Relaxed structures from a DFT study of La on Al's site in GaAl3P4 (P-43m)

They can include metastable forms and reference structures, such as a clean host or a free molecule. Learned potentials proposed many of the starting structures, and made any amorphous part.

A periodic cell (Al17Ga6LaP24, charge +2), relaxed in r2SCAN with forces of up to 0.16 eV/Å left:
48
Lattice="-5.4726 -5.4726 5.4726 -5.4726 5.4726 5.4726 -5.4726 0 -10.9453" pbc="T T T"
P -7.256 0.951 -6.545
Al -8.256 -2.781 -5.456
Ga -5.418 -0.131 -5.444
Al -8.368 2.754 -5.413
P -9.6 -4.152 -4.109
P -6.84 -1.427 -4.098
P -9.656 1.333 -4.072
Al -2.735 -0.009 -2.782
Al -8.065 0.131 -2.841
Al -5.444 -2.73 -2.692
Al -10.999 2.747 -2.725
La -10.962 -2.691 -2.014
P -4.091 -1.349 -1.389
P -12.349 1.363 -1.385
P -6.751 1.44 -1.388
P -9.554 4.078 -1.425
P -9.125 -0.936 -1.05
Al -8.04 -2.766 0.047
Ga -5.432 0.023 -0.033
Ga -0.03 0.002 -0.019
Al -8.168 2.766 -0.032
Ga -10.953 0.163 0.063
P -9.573 -4.085 1.284
P -12.27 -1.399 1.271
P -6.826 4.113 1.345
P -6.77 -1.319 1.382
P -9.519 1.442 1.393
P -4.107 1.382 1.358
Al -2.887 -0.149 2.643
Al -5.492 -2.796 2.734
Al -10.882 -2.695 2.687
Al -13.67 -0.019 2.657
Al -8.179 0.017 2.731
Al -5.487 2.731 2.721
P -6.881 -4.124 4.079
P -4.182 -1.458 4.13
P -9.542 -1.359 4.065
P -12.3 1.334 4.055
P -6.837 1.377 4.097
P -4.124 4.108 4.077
Ga -10.921 -0.025 5.443
Al -8.217 2.728 5.444
Al -8.207 -2.739 5.453
Ga -5.527 -0.037 5.454
P -6.89 -1.363 6.82
P -9.598 1.379 6.798
P -6.858 4.081 6.817
Al -8.247 0.007 8.152

A periodic cell (Al17Ga6LaP24, charge -2), relaxed in r2SCAN:
48
Lattice="-5.4726 -5.4726 5.4726 -5.4726 5.4726 5.4726 -5.4726 0 -10.9453" pbc="T T T"
P -7.124 1.029 -6.541
Al -8.186 -2.766 -5.474
Ga -5.446 -0.119 -5.395
Al -8.287 2.692 -5.41
P -9.432 -4.221 -4.162
P -4.079 1.344 -4.119
P -12.306 4.098 -4.103
P -6.848 -1.446 -4.038
P -9.632 1.346 -4.046
Al -2.712 -0.014 -2.757
La -11.315 -2.697 -2.746
Al -8.163 0.009 -2.722
Al -10.969 2.727 -2.719
P -4.078 -1.372 -1.378
P -12.303 1.353 -1.376
P -6.794 1.392 -1.389
P -9.568 4.075 -1.377
P -9.404 -1.289 -1.264
Al -8.149 -2.74 0.042
Ga -16.368 -0.018 0.002
Ga -10.907 -0.021 0
Ga -5.445 0.006 -0.014
Al -8.182 2.727 -0.018
P -12.299 -1.425 1.323
P -6.823 4.112 1.327
P -6.822 -1.335 1.386
P -9.576 1.399 1.366
P -4.05 1.361 1.361
Al -10.929 -2.745 2.681
Al -5.539 -2.748 2.74
Al -13.63 -0.071 2.728
Al -8.203 0.034 2.706
Al -5.447 2.749 2.667
Al -2.8 -0.118 2.754
Al -10.931 2.71 2.781
P -9.614 -1.356 4.002
P -6.831 1.439 4.028
P -6.844 -4.142 4.107
P -4.171 -1.456 4.126
P -12.319 1.349 4.102
Al -8.274 -2.749 5.353
Ga -10.922 0.01 5.437
Ga -5.468 0.067 5.395
Al -8.191 2.731 5.472
P -7.191 -1.04 6.496
P -9.646 1.445 6.826
Al -8.283 0.113 8.182
P -9.533 -1.403 9.524

A periodic cell (Al17Ga6LaP24, charge -1, atomic moments summing to 0.2 μB), relaxed in r2SCAN with forces of up to 0.13 eV/Å left:
48
Lattice="-5.4726 -5.4726 5.4726 -5.4726 5.4726 5.4726 -5.4726 0 -10.9453" pbc="T T T"
P -7.048 1.128 -6.652
Al -8.159 -2.762 -5.498
Ga -5.471 -0.086 -5.412
Al -8.267 2.706 -5.445
P -9.393 -4.307 -4.264
P -4.091 1.344 -4.112
P -9.61 1.359 -4.069
P -6.859 -1.42 -4.043
La -10.975 -2.66 -2.712
Al -5.479 -2.737 -2.669
Al -2.736 -0.012 -2.739
Al -8.136 0.072 -2.727
Al -10.949 2.741 -2.736
P -6.865 -4.121 -1.36
P -12.287 1.358 -1.403
P -6.777 1.43 -1.371
P -9.574 4.092 -1.374
P -4.101 -1.359 -1.35
P -9.312 -1.146 -1.14
Ga -10.937 0.048 0.048
Ga -5.474 0.011 0.006
Al -8.205 2.734 -0.009
Al -8.136 -2.741 0.081
P -12.281 -1.431 1.324
P -6.845 4.112 1.347
P -6.815 -1.337 1.425
P -9.584 1.429 1.407
P -4.08 1.355 1.36
Al -10.904 -2.732 2.702
Al -13.621 -0.086 2.726
Al -2.802 -0.091 2.741
Al -8.208 0.042 2.733
Al -5.465 2.739 2.673
Al -5.515 -2.739 2.77
P -9.602 -1.334 4.043
P -4.087 4.062 4.049
P -6.858 -4.13 4.109
P -4.143 -1.433 4.143
P -6.835 1.43 4.061
Al -8.281 -2.742 5.387
Ga -5.478 0.053 5.419
Ga -5.47 5.405 5.425
Ga -10.944 0.008 5.465
Al -8.212 2.733 5.479
P -7.103 -1.144 6.601
P -9.64 1.43 6.839
P -6.845 4.093 6.842
Al -8.28 0.074 8.191

A periodic cell (Al17Ga6LaP24, charge +1, atomic moments summing to 0.5 μB), relaxed in r2SCAN with forces of up to 0.16 eV/Å left:
48
Lattice="-5.4726 -5.4726 5.4726 -5.4726 5.4726 5.4726 -5.4726 0 -10.9453" pbc="T T T"
P -7.224 0.976 -6.557
Al -8.237 -2.772 -5.46
Ga -5.448 -0.123 -5.429
Al -8.343 2.726 -5.413
P -9.57 -4.182 -4.148
P -6.842 -1.432 -4.068
P -9.651 1.345 -4.059
Al -2.739 -0.015 -2.776
Al -8.076 0.127 -2.808
Al -5.46 -2.734 -2.676
Al -10.993 2.739 -2.717
La -10.99 -2.663 -2.175
P -4.093 -1.352 -1.376
P -12.335 1.357 -1.37
P -6.749 1.45 -1.394
P -9.563 4.083 -1.405
P -9.151 -0.974 -1.062
Ga -5.445 0.022 -0.025
Al -8.178 2.752 -0.027
Al -8.066 -2.751 0.061
Ga -10.928 0.135 0.069
P -9.572 -4.098 1.301
P -12.276 -1.4 1.283
P -6.828 4.107 1.346
P -6.77 -1.336 1.4
P -9.535 1.446 1.413
P -4.103 1.378 1.355
Al -5.495 -2.787 2.748
Al -10.882 -2.695 2.689
Al -2.869 -0.133 2.668
Al -13.668 -0.032 2.671
Al -8.178 0.018 2.729
Al -5.475 2.737 2.715
P -6.877 -4.135 4.083
P -4.168 -1.453 4.121
P -9.55 -1.349 4.063
P -12.314 1.331 4.077
P -6.832 1.39 4.083
Al -8.221 -2.74 5.436
Ga -5.499 -0.007 5.433
Ga -5.496 5.447 5.444
Ga -10.93 -0.02 5.45
Al -8.212 2.728 5.451
P -6.925 -1.308 6.75
P -9.602 1.384 6.809
P -6.857 4.08 6.826
Al -8.243 0.022 8.159
P -9.575 -1.376 9.544

A periodic cell (Al17Ga6LaP24), relaxed in r2SCAN:
48
Lattice="-5.4726 -5.4726 5.4726 -5.4726 5.4726 5.4726 -5.4726 0 -10.9453" pbc="T T T"
P -9.606 -1.418 -6.81
P -7.05 1.121 -6.633
Al -8.156 -2.767 -5.507
Ga -5.473 -0.087 -5.409
Al -8.264 2.704 -5.436
P -9.401 -4.32 -4.299
P -4.09 1.349 -4.117
P -9.609 1.357 -4.073
P -6.863 -1.412 -4.046
La -10.962 -2.68 -2.704
Al -5.481 -2.728 -2.683
Al -2.732 -0.01 -2.741
Al -8.138 0.079 -2.72
Al -10.948 2.739 -2.739
P -6.865 -4.107 -1.37
P -4.109 -1.351 -1.363
P -12.287 1.353 -1.407
P -6.778 1.429 -1.368
P -9.571 4.097 -1.379
P -9.325 -1.127 -1.131
Ga -5.467 0.008 0.003
Al -8.199 2.744 -0.006
Al -8.139 -2.723 0.074
Ga -10.928 0.075 0.064
P -12.277 -1.415 1.328
P -6.833 4.121 1.343
P -6.804 -1.34 1.425
P -9.574 1.44 1.416
P -4.083 1.356 1.362
Al -10.908 -2.729 2.698
Al -13.628 -0.066 2.713
Al -2.79 -0.079 2.74
Al -8.207 0.035 2.731
Al -5.467 2.738 2.675
Al -5.493 -2.737 2.765
P -9.596 -1.34 4.049
P -4.084 4.052 4.042
P -6.849 -4.12 4.104
P -6.838 1.428 4.055
Al -8.27 -2.734 5.399
Ga -5.482 0.061 5.406
Ga -5.47 5.395 5.4
Ga -10.945 0.011 5.454
Al -8.219 2.742 5.458
P -7.07 -1.152 6.604
P -9.623 1.42 6.829
P -6.849 4.09 6.827
Al -8.272 0.062 8.18

A periodic cell (Al17Ga6LaP24, charge +2), relaxed in HSE06:
48
Lattice="-5.4726 -5.4726 5.4726 -5.4726 5.4726 5.4726 -5.4726 0 -10.9453" pbc="T T T"
P -7.257 0.945 -6.543
Al -8.262 -2.79 -5.461
Ga -5.407 -0.133 -5.447
Al -8.366 2.762 -5.423
P -9.616 -4.131 -4.094
P -6.851 -1.427 -4.11
P -9.648 1.331 -4.077
Al -2.732 -0.008 -2.78
Al -8.053 0.141 -2.841
Al -5.449 -2.728 -2.699
Al -10.991 2.748 -2.73
La -10.959 -2.692 -1.994
P -4.089 -1.353 -1.392
P -12.348 1.365 -1.397
P -6.746 1.443 -1.382
P -9.543 4.078 -1.434
P -9.12 -0.93 -1.05
Al -8.045 -2.773 0.045
Ga -5.431 0.017 -0.03
Ga -0.022 0.008 -0.02
Al -8.171 2.762 -0.031
Ga -10.967 0.156 0.062
P -9.573 -4.086 1.291
P -12.27 -1.411 1.277
P -6.828 4.112 1.343
P -6.786 -1.314 1.383
P -9.527 1.437 1.388
P -4.102 1.38 1.36
Al -2.893 -0.161 2.645
Al -13.672 -0.015 2.641
Al -5.503 -2.795 2.731
Al -10.877 -2.695 2.692
Al -8.191 0.019 2.738
Al -5.487 2.731 2.716
P -12.305 1.332 4.045
P -6.884 -4.121 4.086
P -4.191 -1.463 4.131
P -9.543 -1.36 4.077
P -6.837 1.38 4.094
Ga -10.923 -0.017 5.447
Al -8.213 2.73 5.447
Al -8.2 -2.732 5.464
Ga -5.53 -0.037 5.456
P -6.865 -1.379 6.838
P -9.595 1.386 6.805
P -6.849 4.084 6.815
Al -8.239 0.003 8.143
P -9.598 -1.36 9.538

A periodic cell (Al17Ga6LaP24, charge +1, net moment 1 μB), relaxed in HSE06:
48
Lattice="-5.4726 -5.4726 5.4726 -5.4726 5.4726 5.4726 -5.4726 0 -10.9453" pbc="T T T"
P -7.211 0.985 -6.565
Al -8.235 -2.778 -5.464
Ga -5.442 -0.122 -5.431
Al -8.337 2.73 -5.419
P -9.571 -4.174 -4.139
P -6.846 -1.433 -4.073
P -9.644 1.348 -4.063
Al -2.739 -0.015 -2.772
Al -8.07 0.131 -2.807
Al -5.46 -2.734 -2.68
Al -10.986 2.74 -2.72
La -10.975 -2.665 -2.182
P -4.093 -1.355 -1.374
P -12.337 1.359 -1.384
P -6.75 1.448 -1.387
P -9.556 4.084 -1.409
P -9.154 -0.97 -1.059
Ga -5.448 0.016 -0.019
Al -8.181 2.752 -0.025
Al -8.074 -2.76 0.06
Ga -10.947 0.131 0.07
P -9.573 -4.101 1.311
P -12.276 -1.411 1.293
P -6.831 4.108 1.345
P -6.785 -1.337 1.402
P -9.541 1.44 1.407
P -4.099 1.373 1.358
Al -5.503 -2.784 2.75
Al -10.882 -2.7 2.694
Al -2.865 -0.139 2.674
Al -13.665 -0.033 2.666
Al -8.186 0.021 2.733
Al -5.474 2.737 2.706
P -6.879 -4.134 4.09
P -4.17 -1.455 4.125
P -9.551 -1.351 4.067
P -12.316 1.332 4.072
P -6.832 1.397 4.079
Al -8.223 -2.739 5.44
Ga -5.501 -0.001 5.434
Ga -5.488 5.452 5.442
Ga -10.931 -0.016 5.452
Al -8.21 2.731 5.455
P -6.918 -1.314 6.757
P -9.605 1.392 6.813
P -6.848 4.083 6.825
Al -8.246 0.021 8.153
P -9.576 -1.378 9.536

A periodic cell (Al17Ga6LaP24), relaxed in HSE06:
48
Lattice="-5.4726 -5.4726 5.4726 -5.4726 5.4726 5.4726 -5.4726 0 -10.9453" pbc="T T T"
P -7.043 1.123 -6.642
Al -8.16 -2.769 -5.501
Ga -5.472 -0.088 -5.406
Al -8.268 2.698 -5.439
P -9.397 -4.329 -4.287
P -4.089 1.345 -4.11
P -9.609 1.354 -4.067
P -6.858 -1.421 -4.039
La -10.96 -2.661 -2.717
Al -5.48 -2.735 -2.672
Al -2.737 -0.02 -2.739
Al -8.134 0.073 -2.715
Al -10.95 2.735 -2.734
P -6.864 -4.116 -1.361
P -4.104 -1.362 -1.353
P -12.291 1.353 -1.4
P -6.777 1.427 -1.364
P -9.574 4.089 -1.373
P -9.32 -1.13 -1.12
Ga -5.467 0.002 0.006
Al -8.204 2.739 -0.006
Al -8.14 -2.732 0.078
Ga -10.934 0.073 0.072
P -12.285 -1.421 1.329
P -6.81 -1.345 1.425
P -9.573 1.437 1.421
P -4.084 1.358 1.361
P -6.841 4.11 1.35
Al -10.913 -2.733 2.697
Al -13.626 -0.075 2.726
Al -2.798 -0.081 2.743
Al -8.209 0.027 2.735
Al -5.466 2.74 2.674
Al -5.506 -2.739 2.772
P -9.606 -1.345 4.046
P -4.085 4.054 4.042
P -6.86 -4.129 4.107
P -4.139 -1.425 4.138
P -6.845 1.436 4.05
Al -8.277 -2.733 5.395
Ga -5.483 0.071 5.398
Ga -5.473 5.392 5.406
Ga -10.952 0.001 5.462
Al -8.214 2.74 5.475
P -7.091 -1.134 6.591
P -9.639 1.424 6.832
P -6.844 4.09 6.843
Al -8.283 0.072 8.182

A periodic cell (Al17Ga6LaP24, charge -1, net moment 1 μB), relaxed in HSE06 with forces of up to 0.13 eV/Å left:
48
Lattice="-5.4726 -5.4726 5.4726 -5.4726 5.4726 5.4726 -5.4726 0 -10.9453" pbc="T T T"
P -7.067 1.12 -6.634
Al -8.156 -2.759 -5.503
Ga -5.471 -0.088 -5.413
Al -8.273 2.71 -5.436
P -9.375 -4.319 -4.28
P -4.09 1.347 -4.114
P -9.612 1.356 -4.066
P -6.855 -1.421 -4.043
La -10.983 -2.68 -2.715
Al -5.476 -2.737 -2.673
Al -2.737 -0.009 -2.74
Al -8.136 0.068 -2.724
Al -10.951 2.74 -2.736
P -6.863 -4.116 -1.361
P -4.1 -1.359 -1.355
P -12.285 1.356 -1.401
P -6.779 1.427 -1.37
P -9.572 4.088 -1.374
P -9.307 -1.146 -1.135
Ga -5.468 0.012 0.005
Al -8.199 2.738 -0.007
Al -8.131 -2.736 0.084
Ga -10.928 0.051 0.051
P -12.28 -1.425 1.327
P -6.81 -1.336 1.427
P -9.576 1.431 1.409
P -4.081 1.36 1.363
P -6.842 4.114 1.351
Al -10.909 -2.734 2.7
Al -13.62 -0.085 2.727
Al -2.802 -0.089 2.743
Al -8.209 0.038 2.734
Al -5.467 2.74 2.677
Al -5.512 -2.74 2.769
P -9.607 -1.338 4.041
P -4.086 4.062 4.047
P -6.859 -4.128 4.109
P -4.145 -1.43 4.14
P -6.841 1.432 4.057
Al -8.283 -2.739 5.387
Ga -5.485 0.057 5.415
Ga -5.469 5.402 5.423
Ga -10.947 0.009 5.462
Al -8.215 2.735 5.477
P -7.11 -1.136 6.595
P -9.64 1.428 6.837
P -6.849 4.092 6.842
Al -8.28 0.077 8.189

A periodic cell (Al17Ga6LaP24, charge -2), relaxed in HSE06:
48
Lattice="-5.4726 -5.4726 5.4726 -5.4726 5.4726 5.4726 -5.4726 0 -10.9453" pbc="T T T"
P -7.131 1.035 -6.548
Al -8.171 -2.76 -5.476
Ga -5.443 -0.121 -5.404
Al -8.293 2.704 -5.421
P -9.417 -4.215 -4.161
P -4.082 1.345 -4.119
P -6.841 -1.438 -4.037
P -9.627 1.356 -4.041
Al -2.723 -0.018 -2.756
La -11.317 -2.708 -2.748
Al -8.158 0.014 -2.726
Al -10.981 2.73 -2.725
P -4.087 -1.376 -1.372
P -12.306 1.348 -1.379
P -6.791 1.398 -1.388
P -9.564 4.074 -1.392
P -9.397 -1.297 -1.272
Ga -16.375 -0.008 0.007
Ga -10.911 -0.027 -0.009
Ga -5.449 0.009 -0.011
Al -8.188 2.731 -0.021
Al -8.141 -2.736 0.053
P -12.296 -1.431 1.316
P -6.831 4.108 1.33
P -6.82 -1.329 1.394
P -9.583 1.399 1.36
P -4.058 1.36 1.36
Al -10.925 -2.74 2.685
Al -5.538 -2.748 2.743
Al -13.613 -0.076 2.726
Al -2.803 -0.118 2.743
Al -8.208 0.041 2.709
Al -5.448 2.747 2.668
Al -10.935 2.707 2.786
P -9.604 -1.356 4.01
P -6.827 1.431 4.032
P -6.85 -4.146 4.101
P -4.162 -1.459 4.128
P -12.315 1.343 4.118
Al -8.272 -2.756 5.36
Ga -10.917 -0.001 5.45
Ga -5.459 0.068 5.402
Al -8.191 2.724 5.468
P -7.187 -1.044 6.501
P -9.645 1.447 6.825
P -6.838 4.098 6.833
Al -8.287 0.107 8.184
P -9.551 -1.393 9.53

A periodic cell (Al17Ga6LaP24, charge +2), relaxed in DD-RSH-CAM:
48
Lattice="-5.4726 -5.4726 5.4726 -5.4726 5.4726 5.4726 -5.4726 0 -10.9453" pbc="T T T"
P -7.266 0.942 -6.542
Al -8.263 -2.79 -5.461
Ga -5.404 -0.135 -5.447
Al -8.368 2.763 -5.423
P -9.614 -4.126 -4.088
P -6.854 -1.43 -4.107
P -9.647 1.334 -4.074
Al -2.734 -0.008 -2.781
Al -8.051 0.143 -2.842
Al -5.449 -2.728 -2.7
Al -10.992 2.748 -2.729
La -10.961 -2.691 -1.986
P -4.086 -1.356 -1.395
P -12.354 1.368 -1.401
P -6.746 1.448 -1.387
P -9.537 4.074 -1.439
P -9.112 -0.927 -1.05
Al -8.044 -2.774 0.043
Ga -5.431 0.017 -0.03
Ga -0.024 0.011 -0.018
Al -8.169 2.763 -0.033
Ga -10.969 0.159 0.062
P -9.57 -4.082 1.292
P -12.272 -1.415 1.277
P -6.831 4.109 1.346
P -6.789 -1.317 1.386
P -9.521 1.441 1.39
P -4.1 1.383 1.364
Al -2.895 -0.164 2.644
Al -13.671 -0.016 2.64
Al -5.505 -2.797 2.731
Al -10.875 -2.693 2.69
Al -8.189 0.02 2.737
Al -5.487 2.732 2.717
P -12.307 1.334 4.04
P -6.889 -4.118 4.082
P -4.19 -1.469 4.128
P -9.538 -1.362 4.073
P -6.838 1.382 4.093
Ga -10.922 -0.017 5.446
Al -8.213 2.73 5.446
Al -8.201 -2.734 5.464
Ga -5.53 -0.039 5.458
P -6.869 -1.385 6.843
P -9.593 1.389 6.807
P -6.852 4.082 6.818
Al -8.24 0.003 8.142
P -9.596 -1.361 9.535

A periodic cell (Al17Ga6LaP24, charge +1, net moment 1 μB), relaxed in DD-RSH-CAM:
48
Lattice="-5.4726 -5.4726 5.4726 -5.4726 5.4726 5.4726 -5.4726 0 -10.9453" pbc="T T T"
P -7.219 0.983 -6.564
Al -8.233 -2.777 -5.463
Ga -5.439 -0.123 -5.431
Al -8.338 2.731 -5.42
P -9.567 -4.17 -4.135
P -6.848 -1.436 -4.07
P -9.642 1.351 -4.06
Al -2.74 -0.015 -2.772
Al -8.068 0.132 -2.809
Al -5.46 -2.734 -2.68
Al -10.987 2.74 -2.719
La -10.977 -2.664 -2.181
P -4.091 -1.358 -1.376
P -12.341 1.362 -1.388
P -6.751 1.452 -1.391
P -9.552 4.081 -1.414
P -9.147 -0.969 -1.058
Ga -5.45 0.016 -0.019
Al -8.18 2.751 -0.026
Al -8.074 -2.761 0.058
Ga -10.948 0.133 0.07
P -9.569 -4.098 1.314
P -12.279 -1.415 1.294
P -6.834 4.105 1.348
P -6.788 -1.341 1.405
P -9.537 1.444 1.409
P -4.098 1.376 1.362
Al -10.88 -2.698 2.693
Al -2.868 -0.14 2.673
Al -13.663 -0.034 2.666
Al -8.185 0.022 2.732
Al -5.475 2.738 2.706
Al -5.504 -2.785 2.75
P -6.883 -4.131 4.087
P -4.168 -1.46 4.123
P -9.547 -1.353 4.063
P -12.318 1.333 4.069
P -6.834 1.4 4.077
Al -8.224 -2.74 5.439
Ga -5.499 -0.002 5.434
Ga -5.489 5.453 5.443
Ga -10.93 -0.016 5.452
Al -8.209 2.731 5.455
P -6.923 -1.317 6.759
P -9.603 1.396 6.816
P -6.851 4.081 6.827
Al -8.248 0.022 8.153
P -9.574 -1.379 9.534

A periodic cell (Al17Ga6LaP24), relaxed in DD-RSH-CAM with forces of up to 0.15 eV/Å left:
48
Lattice="-5.4726 -5.4726 5.4726 -5.4726 5.4726 5.4726 -5.4726 0 -10.9453" pbc="T T T"
P -7.051 1.12 -6.64
Al -8.157 -2.769 -5.501
Ga -5.47 -0.088 -5.405
Al -8.271 2.698 -5.438
P -9.389 -4.331 -4.287
P -4.085 1.348 -4.108
P -9.606 1.356 -4.063
P -6.86 -1.423 -4.037
La -10.961 -2.663 -2.718
Al -5.48 -2.735 -2.672
Al -2.737 -0.02 -2.739
Al -8.132 0.075 -2.716
Al -10.95 2.736 -2.734
P -6.865 -4.114 -1.363
P -4.102 -1.365 -1.355
P -12.293 1.355 -1.404
P -6.778 1.431 -1.367
P -9.571 4.087 -1.376
P -9.312 -1.128 -1.118
Ga -5.468 0.001 0.006
Al -8.204 2.739 -0.006
Al -8.137 -2.733 0.079
Ga -10.935 0.074 0.072
P -12.288 -1.426 1.33
P -6.812 -1.347 1.43
P -9.571 1.44 1.423
P -4.083 1.36 1.363
P -6.844 4.108 1.353
Al -10.913 -2.733 2.695
Al -13.623 -0.077 2.727
Al -2.802 -0.083 2.742
Al -8.209 0.028 2.735
Al -5.466 2.74 2.674
Al -5.507 -2.739 2.774
P -9.604 -1.347 4.042
P -6.848 1.439 4.048
P -4.083 4.053 4.04
P -6.864 -4.126 4.104
P -4.136 -1.429 4.137
Al -8.28 -2.734 5.394
Ga -5.481 0.072 5.397
Ga -5.475 5.392 5.406
Ga -10.951 0 5.462
Al -8.214 2.74 5.476
P -7.099 -1.132 6.588
P -9.638 1.428 6.834
P -6.848 4.088 6.845
Al -8.285 0.074 8.183

A periodic cell (Al17Ga6LaP24, charge -1, net moment 1 μB), relaxed in DD-RSH-CAM with forces of up to 0.18 eV/Å left:
48
Lattice="-5.4726 -5.4726 5.4726 -5.4726 5.4726 5.4726 -5.4726 0 -10.9453" pbc="T T T"
P -7.076 1.118 -6.632
Al -8.152 -2.758 -5.502
Ga -5.469 -0.087 -5.414
Al -8.276 2.711 -5.436
P -9.366 -4.318 -4.279
P -9.609 1.359 -4.061
P -4.085 1.35 -4.112
P -6.855 -1.422 -4.041
La -10.985 -2.681 -2.715
Al -5.476 -2.737 -2.673
Al -2.737 -0.011 -2.74
Al -8.133 0.07 -2.724
Al -10.952 2.741 -2.736
P -6.863 -4.114 -1.363
P -4.098 -1.362 -1.356
P -12.288 1.359 -1.406
P -6.78 1.43 -1.372
P -9.568 4.087 -1.377
P -9.299 -1.145 -1.135
Ga -5.47 0.01 0.005
Al -8.2 2.738 -0.007
Al -8.128 -2.736 0.085
Ga -10.93 0.051 0.05
P -12.283 -1.431 1.327
P -6.812 -1.338 1.432
P -9.575 1.433 1.41
P -4.081 1.361 1.364
P -6.845 4.111 1.354
Al -10.909 -2.734 2.699
Al -13.616 -0.087 2.729
Al -2.806 -0.091 2.741
Al -8.209 0.04 2.735
Al -5.467 2.739 2.677
Al -5.513 -2.741 2.77
P -9.605 -1.341 4.037
P -4.086 4.062 4.045
P -6.863 -4.126 4.107
P -4.142 -1.435 4.139
P -6.842 1.433 4.056
Al -8.286 -2.74 5.386
Ga -5.481 0.057 5.415
Ga -5.469 5.405 5.425
Ga -10.947 0.007 5.463
Al -8.214 2.734 5.477
P -7.119 -1.134 6.592
P -9.639 1.431 6.838
P -6.852 4.091 6.844
Al -8.283 0.079 8.189

A periodic cell (Al17Ga6LaP24, charge -2), relaxed in DD-RSH-CAM:
48
Lattice="-5.4726 -5.4726 5.4726 -5.4726 5.4726 5.4726 -5.4726 0 -10.9453" pbc="T T T"
P -7.142 1.031 -6.544
Al -8.167 -2.761 -5.475
Ga -5.441 -0.121 -5.404
Al -8.296 2.705 -5.421
P -9.409 -4.209 -4.153
P -6.841 -1.44 -4.035
P -9.624 1.36 -4.035
Al -2.723 -0.02 -2.758
La -11.324 -2.707 -2.748
Al -8.154 0.015 -2.726
Al -10.982 2.731 -2.725
P -4.084 -1.379 -1.373
P -12.307 1.35 -1.382
P -6.793 1.401 -1.389
P -9.561 4.073 -1.397
P -9.391 -1.302 -1.277
Ga -16.372 -0.002 0.012
Ga -10.91 -0.031 -0.013
Ga -5.45 0.007 -0.012
Al -8.189 2.732 -0.022
Al -8.138 -2.735 0.052
P -12.299 -1.436 1.316
P -6.832 4.106 1.331
P -9.55 -4.124 1.355
P -6.822 -1.33 1.399
P -9.583 1.401 1.36
P -4.057 1.36 1.362
Al -10.926 -2.741 2.684
Al -5.54 -2.749 2.744
Al -13.608 -0.077 2.727
Al -2.805 -0.119 2.742
Al -8.209 0.043 2.709
Al -5.448 2.747 2.668
Al -10.934 2.708 2.786
P -9.602 -1.36 4.006
P -6.829 1.432 4.03
P -6.853 -4.147 4.099
P -4.159 -1.465 4.126
P -12.315 1.345 4.117
Al -8.273 -2.758 5.359
Ga -10.915 -0.003 5.449
Ga -5.455 0.071 5.401
Al -8.19 2.722 5.469
P -7.196 -1.04 6.494
P -9.645 1.45 6.828
P -6.841 4.098 6.833
Al -8.288 0.109 8.184
P -9.554 -1.391 9.529
